Simulation summary

- cubic Mg4Co6PdAs6 (Im-3m): r2SCAN+rVV10 ΔEf -0.34 eV atom⁻¹
- monoclinic Nb3N2 (C2/c): r²SCAN cell volume per atom 12.4 A^3/atom
- tetragonal FePd2B2 (I4/mmm): a learned potential, on a structure that the potential relaxed and DFT didn't mean atomic volume of the structure optimised with a machine-learned potential and not with DFT 11.30 A^3/atom, ΔEf with both energy and relaxation from an ML potential instead of DFT 0.137 eV atom⁻¹, MLIP energy above competing phases (MLIP-relaxed structure, no DFT relaxation) 420 meV per atom
- orthorhombic BaNiN (Pnma): GGA-PBEsol ΔEf -0.52 eV atom⁻¹
- tetragonal Cs3MnCl5 (I4/mcm), (310) facet: r2SCAN+U surface formation energy 0.19 J/m^2
- monoclinic Hg2Mn3O8 (C2/m): r2SCAN+U mass per unit volume 7.57 g/cm3, energy relative to competing phases -6 meV per atom
- tetragonal Lu3ScV4Ge4 (P4mm): r²SCAN shear modulus of elasticity 65 GPa, tensile modulus 158 GPa
- monoclinic Cu2(BO3)(NO3) (C2): r2SCAN+U altermagnetic (AM) stabilisation energy ΔE = min(E_non-AM) − min(EAM) -2.0 meV per magnetic atom